When a two-dimensional crystal of Cr1 O6 Pd2 is calculated with HSEsol, the ionisation energy is 9.06 eV.
When a (001) slab of Bi1 Lu1 O4 (space group P2/c) (film thickness 10.8 Å) is calculated with PBEsol, the ionisation energy is 7.35 eV.
We ran PBEsol on a (100) slab of Cs2 H4 Pd1 (space group P4$_2$/mnm) (film thickness 9.2 Å) and found that its ionisation energy is 4.25 eV.
When a two-dimensional crystal of As1 Cl1 Se1 (space group C2/m) (1-layer) is calculated with r2SCAN, the ionisation energy is 6.19 eV.